Computed values

MACE-MPA-0 (machine-learned potential) predicts that FeCoPt in C2/m (+1% biaxial strain in the (100) plane) has an energy relative to the unstrained cell of 2.713 meV/atom and a mean in-plane stress, positive in tension of 3.250 GPa.